First-principles data

formula & symmetry & method & bare plasma frequency ω$_{pl}$ [eV] & square root of the mean-square Fermi velocity [×10⁵ m/s] & ρλ [×10⁻¹⁶ Ω m²] & lowest Drude plasma frequency [eV] & largest principal plasma frequency [eV] & product of bulk resistivity and mean free path (ρ$_{0λ}$) along the optimal axis [×10⁻¹⁶ Ω m²] \\
\hline
PdRh$_3$Fe$_4$ & P4/mmm, no. 123 & r²SCAN & 5.10 & 4.45 & 12.6 & 5.00 & 5.28 & 10.7 \\